Within PBEsol on r²SCAN geometries, the recoil ejection of F from the surface of Si(110), with one H on each top Si atom, then modified (H replaced by F: 7.2 per nm²) (kick along the outward normal to the F atom, which has 1 F-Si bond to the surface and lies 0.03 Å below the highest atom, 1.25 nm² cell at 0 K) (remark: the same calculation in r2SCAN missed its lab check on differences between elements' cohesive energies) is found to have an energy cost of removing a neutral fluorine atom with all atomic positions fixed of 6.02 eV. Within r²SCAN+rVV10, the band of the Ge-H stretch of GeH bonded to three Ge (4 modes per cell) at the reacting site before the step S-H* + HfCl4 → S-HfCl3* + HCl on Ge(100)-(2×1) with 0.5 ML SH and 0.5 ML H (one of each on every dimer, SH all on one side of the row) (1.3 nm² per periodic cell) (remark: not checked against measurements) is found to have an out-of-plane IR intensity per cell of 47 km/mol. A surface Co atom (bonded to 9 Co, and to Cl and Si of the adsorbate; 0.1 Å above the adsorbate-free surface's top heavy atom; one of 2 alike) beside the adsorbed product of the step SiCl4 → SiCl3* + Cl* on adsorbate-free Co (0001) facet (areal coverage of 1.19 per square nanometer) was studied in r²SCAN+rVV10 (remark: the product may have lower forms), where its shortest Co–Co bond length equals 2.43 Å, its length of the longest cobalt–cobalt bond equals 2.52 Å, its length of the Co-Cl bond to the adsorbed species equals 2.52 Å and its length of the Co-Si bond to the adsorbed species equals 2.71 Å. A hydrogen–vacancy defect pair (Hᵢ–v_Si) in zincblende SiGe (ordered-alloy cell, N↑ − N↓ equivalent to 0 μB with defect charge +1 and 1 μB with defect charge 0) was studied in DFT (r2SCAN) (remark: one charge would lose its carrier to a band; such values missed their lab check), where its E(q = +1, R_eq of q = 0) − E(q = +1, R_eq of q = +1) equals 0.07 eV, its S (q = +1, from the q = 0 geometry) equals 7.5, its effective phonon energy ħΩ in charge state +1, along the +1/0 configuration coordinate equals 9 meV, its E(q = 0, R_eq of q = +1) − E(q = 0, R_eq of q = 0) equals 0.07 eV, its S (q = 0, from the q = +1 geometry) equals 7.9 and its effective phonon energy ħΩ in charge state 0, along the +1/0 configuration coordinate equals 9 meV. Within r²SCAN+rVV10, polar Pca2₁ orthorhombic Hf₀.₅Zr₀.₅O₂ ((011) film with ε_xx = ε_yy = -3% in the film plane, one Hf₁₆Zr₁₆O₆₄ SQS supercell, homogeneous reversal via space group Pbcm, O atoms traversing the cation planes) is found to have a volume per cation site at the transition state of 31.93 Å^3 and a calculated VBM–CBM gap (at the transition state) of 4.44 eV. Within transition-state theory on RPBE with PBEsol's prefactor, a single platinum atom on the (100) face of molybdenum (remark: the same calculation in r2SCAN+rVV10 missed its lab check on barriers) is found to have a rate constant k_hop(25 °C) per path, easiest direction of 3.9 s⁻¹, a rate constant k_hop(100 °C) per path, easiest direction of 910 s⁻¹, a rate constant k_hop(250 °C) per path, easiest direction of 440000 s⁻¹ and a rate constant k_hop(400 °C) per path, easiest direction of 1.4e+07 s⁻¹. Within rev-vdW-DF2, a 2-atom Pd cluster on 4H-SiC(0001), with one H on each top Si atom (lowest form found, including any reaction with the surface) (remark: the same calculation in r2SCAN+rVV10 missed its lab check; it reacts with the surface, and a lower structure may well be missing) is found to have a binding energy per atom relative to isolated adatoms (positive = bound) of 0.50 eV, a formation energy per atom relative to the bulk metal of 1.09 eV and a cohesive energy per atom of the adsorbed cluster, including its bonding to the surface, vs. free atoms (positive = bound) of 2.94 eV. Within r²SCAN+rVV10, a bilayer of GaSe-type Ga2SSe (Se-Ga-Ga-S from the bottom) on GaS in AbbA AbbA stacking (bottom-up stacking notation, uppercase anions, strained into a commensurate 1×1 cell) (remark: not checked against measurements) is found to have a ΔE_stack w.r.t. AbbA BccB of 60.13 meV per unit cell, a spacing of the atomic planes bounding the van der Waals gap of 3.885 Å and a potential step ΔV (upper minus lower vacuum) of -231.4 mV. Within r²SCAN+rVV10, the band of the antisymmetric C-H stretch of CH3 bonded to Si (6 modes per cell) at the reacting site before the step O-SiMe3* + [AlMe2(OiPr)]2 → O-Al2Me3(OiPr)2* + SiMe4 (earlier: SiMe3(NMe2) binds at O-H and loses NMe2 as HNMe2) on α-cristobalite SiO₂(101) surface with 4.9 single silanol groups per nm² (1.6 nm² per periodic cell) (remark: not checked against measurements) is found to have an out-of-plane IR intensity per cell of 17 km/mol. Within r²SCAN+rVV10, the band of the O-C stretch of CH2 bonded to O and Ru (mixed with the wag of CH2 bonded to O and Ru; one mode per cell) at the reacting site after the step OMe* → H2C=O* + H* (earlier: OMe is adsorbed alone) on bare (0001)-oriented Ru (1.0 nm² per periodic cell) (remark: not checked against measurements; the product may have lower forms) is found to have an out-of-plane IR intensity per cell of 2.6 km/mol. Within HSE06 on r²SCAN+rVV10 geometries, Ga:Hf₀.₅Zr₀.₅O₂ in the antipolar Pbca phase, 12.5 cation% Ga, with compensating V_O on 3.12% of O sites (Hf₁₄Zr₁₄Ga₄O₆₂ SQS supercell, one configuration, matched to the polar phase's (111) plane at 0% biaxial strain, own lowest-energy orientation) (remark: not checked against measurements) is found to have a calculated VBM–CBM gap (counting any defect levels) of 5.50 eV. An In atom (bonded to 5 O at 2.03 to 2.22 Å) in In-Zn-O in the amorphous phase (In:Zn at. ratio 2:1) (quenched structure 3, no defects) was studied in LAK on r²SCAN geometries (remark: such values missed their lab check, which had only other elements; a learned potential made the glass), where its ¹¹⁵In C_Q equals 338 MHz.